Simulation summary

At the r2SCAN+rVV10 with HSE06 band edges level, an As antisite on the Te site (As_Te) in AgAl3As2Te2 (P-4m2) shows a 0–0 transition energy for hole capture starting from charge state -1 of 0.86 eV, an E_rel (h⁺ capture at q = -1) of 0.17 eV, an average vibrational quantum for hole capture by a center of charge -1 of 24 meV, a crossing-point barrier for nonradiative multiphonon hole capture by the center in charge state -1 of 0.73 eV, an emission peak energy for radiative hole capture in charge state -1 of 0.70 eV and a 300 K emission peak width (FWHM) for capture of a VBM hole by the -1 charge state of 0.23 eV.

At the r2SCAN with HSE06 band edges level, interstitial Zr (Zr_i) in Zr2ON2 (P1) (remark: further charges may be stable) shows a 0–0 transition energy for hole capture starting from charge state +3 of 1.47 eV, an E_rel (h⁺ capture at q = +3) of 0.50 eV, an emission peak energy for radiative hole capture in charge state +3 of 0.97 eV and a 300 K emission peak width (FWHM) for capture of a VBM hole by the +3 charge state of 0.46 eV.

According to r2SCAN+rVV10 with HSE06 band edges, the Te vacancy (V_Te) in Cd3ZnTe4 (P-43m) has a 0–0 transition energy for hole capture starting from charge state -2 of 1.30 eV, an E_rel (h⁺ capture at q = -2) of 0.18 eV, an average vibrational quantum for hole capture by a center of charge -2 of 17 meV, a crossing-point barrier for nonradiative multiphonon hole capture by the center in charge state -2 of 1.79 eV, an emission peak energy for radiative hole capture in charge state -2 of 1.12 eV and a 300 K emission peak width (FWHM) for capture of a VBM hole by the -2 charge state of 0.23 eV.

At the r2SCAN+rVV10 with HSE06 band edges level, S-site N (N_S) in GeSb4S7 (P21/m) (at (0.26, 0.25, 0.46) on a 2e lattice site) shows a zero-phonon energy for electron capture at a centre of charge 0 of 1.23 eV, an E_rel (e⁻ capture at q = 0) of 0.51 eV, an average phonon energy ⟨ħω⟩ for electron trapping at a defect of charge 0 of 35 meV, a HR factor S, lower limit (e⁻ capture, charge state 0) of 14.7, a classical NMP barrier (e⁻ capture, initial charge state 0) of 0.25 eV and a luminescence band maximum for radiative capture of an electron by the defect with charge 0 of 0.72 eV.